DFT results

Task: estimate the LDA result for Nb3TeCl7 (P3m1).
Answer: hole effective mass mh* harmonically averaged over directions 4.553 m_0

Q: What does DD-r²SCANH give for zinc orthostannate (I-42d, no. 122) (2.5 GPa)?
A: The calculated Eg^dir is 3.371 eV.